Simulation summary

r²SCAN + SOC + Boltzmann transport with a constant mean free path predicts that YAgSi (P-62m) (r2SCAN structure) (remark: the same calculation in r2SCAN missed its lab check; so anisotropic that a polycrystal's value can lie far from the mean) has a low-field ordinary Hall constant at 295 K for a field applied along the a direction (positive if hole-like) of -53.0 ×10⁻¹⁰ m³/C, an ordinary Hall coefficient R0 in the low-field limit (T = 295 K, H ∥ c, negative for electrons) of 83.3 ×10⁻¹⁰ m³/C and an ordinary RH at 295 K (low-field limit, directional average, negative if electron-like) of -7.55 ×10⁻¹⁰ m³/C.